Simulation summary

Formula; Symmetry; Case; measured; Functional; Result
zinc-blende indium phosphide; -; -; hole mass = 0.64 m_e (density-of-states); r²SCAN+rVV10; directionally averaged hole effective mass (harmonic mean) 0.171 m0
monoclinic NiPtSi2; Cc; -; -; r2SCAN meta-GGA; DOS near E_F (about ±0.4 eV) 0.252 states/eV per atom
ScTaO4; Cmmm; +1.6% biaxial strain in the (001) plane; -; DFT (PBEsol); volume per atom 12.1 Å^3/atom
monoclinic As4Ca4GaLi; Cm; uniaxially strained by +2.4% along [001], zero transverse strain; -; DFT (PBE); frequency of the lowest Γ-point optical mode (negative values denote imaginary frequencies) 76.72 1/cm